DD-PBE0 on r2SCAN geometries gives an extra La atom in amorphous MgSiO3 (charge +3, Fermi level at mid-gap, mean over cells' lowest sites) (remark: not checked against measurements; a learned potential made the glass) a solution energy (against a free La atom) of -10.09 eV.

PBEsol on r2SCAN geometries predicts that Si-site Nb (Nb_Si) in hexagonal Pd2Si [P-62m] (energetically preferred site among the inequivalent ones) (remark: not checked against measurements) has a solution energy (against bulk Nb and bulk Si) of 2.29 eV.